Calculated properties

formula & space group & method & volume [Å³/atom] \\
\hline
Ra2BaF6 & P-3m1 & r2SCAN & 21.1 \\